How well do first-principles methods describe anorthite (CaAl2Si2O8) (P-1)?

Bulk modulus
- calculated, r2SCAN+rVV10: 92 GPa
- calculated, r²SCAN: 89.9 GPa
- lab: 84.2 GPa (anorthite, 298 K, adiabatic, Voigt-Reuss-Hill average)
- lab: 81 GPa (anorthite P-1, single crystal, isothermal, K' fixed at 4, Al-Si order parameter 0.82, single-crystal X-ray diffraction)
- lab: 83.4 GPa (anorthite, single crystal, 298 K, pressure derivative fixed at 4, single-crystal X-ray diffraction)
- lab: 83.3 GPa (anorthite P-1, single crystal, isothermal, K' fixed at 4, Al-Si order parameter 0.92, single-crystal X-ray diffraction)

Density
- calculated, r²SCAN: 2.77 g/cm³
- calculated, r2SCAN+rVV10: 2.8 g/cm³
- lab: 2.76 g/cm³ (anorthite, triclinic)
- lab: 2.758 g/cm³ (anorthite, triclinic)
- lab: 2.8 g/cm³ (anorthite)

Shear modulus
- calculated, r2SCAN+rVV10: 44 GPa
- calculated, r²SCAN: 43.7 GPa
- lab: 39.9 GPa (anorthite, 298 K, isotropic aggregate)
- lab: 38 GPa (Ca-feldspar)
- lab: 40 GPa (anorthite, 298 K, average over crystal directions)